PET-OMat-S+D3(BJ) (machine-learned potential) gives the (0001) surface of Sc2O3 (space group R-3c) (9.6 Å film) a surface energy of 1.63 J/m².

DFT-PBEsol predicts that the (010) surface of MoGeSi (space group P2₁/m) (thickness t = 3.4 Å) (remark: doubtful: it includes the strain energy of another functional's geometry) has a surface energy of 2.12 J/m².

DFT-PBE predicts that the (010) surface of Na₂CuO₂ (space group Immm) (thickness t = 4.5 Å) has a surface energy of 0.57 J/m².

DFT-PBEsol predicts that the (100) surface of NaAlGe (space group P4/nmm) (thickness t = 6.3 Å) (remark: doubtful: it includes the strain energy of another functional's geometry) has a surface energy of 0.69 J/m².

PW91 gives the (001) surface of ZrS (space group P4/nmm) (thickness t = 21.4 Å) (remark: doubtful: it includes the strain energy of another functional's geometry) a surface energy of 0.22 J/m².

MACE-MPA-0 (machine-learned potential) predicts that the (010) surface of Ti₅Nb (space group Cm) (thickness t = 8.5 Å) has a surface energy of 1.87 J/m².

PET-OMat-S (machine-learned potential) gives the (101̄0) surface of WZ InP (thickness t = 10.7 Å) a surface energy of 0.51 J/m². In the lab, InP (F-43m) shows a surface energy of 0.86 J/m² ((110) face, fracture surface energy).

DFT-PBEsol predicts that the (001) surface of Ni₃In₂Sb₂ (space group C2/m) (thickness t = 14.9 Å) has a surface energy of 0.78 J/m².